Simulation summary

With r2SCAN, we obtain for Cu on Nb's site in B-Nb2O5 (C2/c) a dNN(Cu–O) at q = +1 of 1.79 Å, a displacement of Cu from the lattice site in charge state +1 of 0.45 Å, a dNN(Cu–O) at q = -3 of 1.90 Å, a displacement of Cu from the lattice site in charge state -3 of 0.16 Å, a dNN(Cu–O) at q = -4 of 1.99 Å and a displacement of Cu from the lattice site in charge state -4 of 0.09 Å.
Calculations on interstitial Cu in PbZrO3 (Pbam) with r2SCAN yield a dNN(Cu–O) at q = +3 of 1.83 Å, a dNN(Cu–O) at q = +2 of 1.95 Å, a dNN(Cu–O) at q = +1 of 1.91 Å and a dNN(Cu–O) at q = -1 of 2.04 Å.